{"compound": "triclinic Au₇Sn₂C", "space_group": "P1̄", "method": "r²SCAN", "formation enthalpy [eV atom⁻¹]": -0.01}